formula; space group; method; bulk modulus [GPa]
Zr3MnFe8 intermetallic; R3m, rhombohedral; r2SCAN; 142
Li3W2N4 (lithium tungsten nitride); P-6m2, hexagonal; r2SCAN; 157